Simulation summary

Compound; Space group; System; Theory; Remark; Result
copper indium oxide; P3m1; at p = 4 GPa; revPBE; -; "density of electronic states g(E) within roughly 0.2 eV on either side of the Fermi level 0.434 states/eV per atom; average Fermi velocity 1.895 10⁵ m/s"
HfSiC2; R3m; +2% biaxial strain in the (0001) plane; HSE06@PBE; -; computed band gap 2.12 eV
MgAl2S2Se2; R-3m; -0.8% biaxial strain in the (0001) plane; PBE+D3(BJ); -; "hole effective mass (harmonic mean over directions) 0.941 m_e; strain energy E_s 1.170 meV atom⁻¹; direction-averaged in-plane stress σ_ip (positive for tension) -1.030 GPa"
Ca2TiVO6; P4/mmm; on the lattice of Sr2TiVO6; PBEsol; -; total magnetic moment per atom 0.06 μ_B/atom
BST50; Pmm2; biaxially strained by -0.5% in the (100) plane; rigid-ion Morse (force field); doubtful; average volume per atom 12.4 Å^3/atom
LaLuAl2O6; I-42m; at p = 3 GPa; PBE; -; hole effective mass (harmonic mean over directions) 1.094 m_e
Al4N3P; P3m1; -; PET-MAD-S 1.6 (machine-learned potential); doubtful: it includes the strain energy of another functional's geometry; E_f -0.76 eV atom⁻¹
B2NP; P3m1; -; GFN1-xTB (tight binding); -; average volume per atom 10.6 Å^3/atom
MgSnN2; R3m; -; PET-MAD-S 1.6 (machine-learned potential); -; average volume per atom 14.1 Å^3/atom
Cs2NaCoF6; R-3m; biaxially strained by +0.5% in the (0001) plane; PBE0; -; computed band gap 4.68 eV
SrYIr4C4; F222; -; PBE; doubtful: it includes the strain energy of another functional's geometry; E_f 0.11 eV atom⁻¹
tungsten triselenide; P6/mmm; -; rev-vdW-DF2; -; density of electronic states g(E) within roughly 0.4 eV on either side of the Fermi level 0.777 states/eV per atom